Simulation summary

## Cd3(SO4)F4 (P-3)
HSE06+D3 results
calculated band gap: 4.40 eV

## monoclinic MoPoO5 (P2_1/c)
an optimally tuned hybrid (PBE-based) results
tuned share of exact exchange at short range: 19.7 %
spread of the Wannier function that it's tuned on: 1.07 Å²

## CaYAlO4 (Pnma)
DFT (r2SCAN) results
density: 3.82 g/cm³
energy above competing phases: 0 meV/atom
cohesive energy: 6.54 eV/atom

## monoclinic Sc2Hf3Pt3Cu2Sn5 (C2)
DFT (r2SCAN) results
bulk modulus: 125 GPa

## Sr3Cd2As2Se2 (R-3m), neutral Se vacancy
r²SCAN+rVV10 results
change of the net moment by a vacancy: 0.00 μB

## (0 0 1)-oriented tetragonal Fe5ZnB2 surface (I4/mcm)
DFT (r2SCAN) results
work function: 4.29 eV

## monoclinic MgCdHf2N4 (P2/c)
DFT (r2SCAN) results
formation energy: -1.29 eV per atom

## monoclinic Cs2C2O4 (P2_1/c)
hybrid DFT (HSE06) results
calculated band gap: 5.89 eV

## tetragonal CuCd2AlTe4 (I-42m)
DFT (r2SCAN) results
volume: 31.1 Å³ per atom

## (0 1 0)-oriented orthorhombic Cu5Au3Te surface (Cmcm)
the study of adsorption in HSE06 (starting from r²SCAN's structures) results
adsorption energy of H by HSE06: 0.31 eV
adsorption energy of CO by HSE06: 0.00 eV
adsorption energy of H less that of CO by HSE06: 0.31 eV

## Ta2WO8 (Cmcm)
hybrid DFT (HSE06) results
calculated least direct gap: 3.20 eV
calculated band gap with spin-orbit coupling: 3.12 eV

## monoclinic CuVO4 (C2/c)
the RPA on two polymorphs (on r²SCAN's orbitals) results
energy above the other structure by the RPA: 58 meV per atom

## orthorhombic PdCr2O6 (Cmmm)
r²SCAN+U results
remark: the magnetic order is undecided
largest atomic moment: 1.95 μB
magnetisation: 0.52 T
size of the spin polarisation at Fermi level: 83 %
lead of parallel spins over the best other order: 1 meV per magnetic atom

## Sr4GeTe2 (Pnma)
r²SCAN+rVV10 results
density: 4.41 g/cm³
energy above competing phases: 121 meV/atom
cohesive energy: 3.74 eV/atom

## YGaSn2 (Pmma), no spin
DFT (r2SCAN) results
density: 6.66 g/cm³
cohesive energy: 3.64 eV/atom
states at Fermi level: 0.495 per eV per atom

## Rb3GdLu2O6 (P63/mcm)
DFT (r2SCAN) results
calculated least direct gap: 4.00 eV

## trigonal Nb2WRe5N12 (P321)
DFT (r2SCAN) results
largest atomic moment: 0.64 μB
magnetisation: 0.15 T
size of the spin polarisation at Fermi level: 90 %
lead of parallel spins over the best other order: 12 meV per magnetic atom

## triclinic Ba8Bi4Rh3IrO20 (P1)
r²SCAN with spin-orbit coupling results
overall share of the conduction edge's spins on one axis in r2SCAN: 81 %
valley splitting of the valence edge in r2SCAN: 56 meV

## (1 1 0)-oriented cubic MnFe3Co4 surface (Im-3m)
DFT (r2SCAN) results
surface energy: 2.74 J/m²

## orthorhombic BiO2 (Pbcn)
G0W0@r²SCAN (with r²SCAN's spin-orbit coupling added) results
calculated least direct gap by G0W0 with spin-orbit coupling: 2.55 eV
calculated excess of the least direct gap over the band gap by G0W0 with spin-orbit coupling: 0.06 eV

## (10-12)-oriented trigonal CsNbTeO6 surface (P312)
DFT (r2SCAN) results
surface energy: 0.45 J/m²

## rock-salt MgO
hybrid DFT (HSE06) results
calculated band gap: 6.68 eV
expt.: band gap 7.7 eV (direct, optical)

## monoclinic Ta29AsN50 (Cm)
DFT (r2SCAN) results
density: 9.80 g/cm³
energy above competing phases: 31 meV/atom
cohesive energy: 7.11 eV/atom

## (0 0 1)-oriented monoclinic Y5Ge4Se14 surface (C2/m)
r²SCAN+rVV10 results
work function: 6.50 eV

## monoclinic Ba6Ti3O10(O2)2 (C2/c)
r²SCAN+rVV10 results
calculated band gap: 2.22 eV

## rhombohedral Ca2Cd2As2S (R-3m)
r²SCAN+rVV10 results
shear modulus: 36 GPa
Young's modulus: 89 GPa

## (0001)-oriented rhombohedral RuCu surface (R-3m), sites: 2
RPA, on RPBE's structures results
adsorption energy of H in the RPA: -0.29 eV
adsorption energy of CO in the RPA: -0.73 eV
adsorption energy of H less that of CO in the RPA: 0.44 eV

## orthorhombic SrBiCuS3 (Pnma)
DFT (r2SCAN) results
formation energy: -1.06 eV per atom

## rhombohedral NaNbTe2 (R3m)
r²SCAN+rVV10 results
density: 6.14 g/cm³
energy above competing phases: 12 meV/atom
cohesive energy: 3.99 eV/atom

## orthorhombic RaHfSe3 (Pnma)
DFT (r2SCAN) results
magnetic moment: 0.00 μB per atom

## triclinic K15Ga7Al8O28(NH2)F3 (P1)
derived from HSE06, and from the study of self-trapping (r²SCAN, with the carrier's self-interaction removed), with any spin-orbit correction results
calculated band gap, with any spin-orbit shift, less the depth of the self-trapped hole's level: 2.97 eV

## Ge6Si11 (R-3m)
hybrid DFT (HSE06) results
calculated band gap: 1.57 eV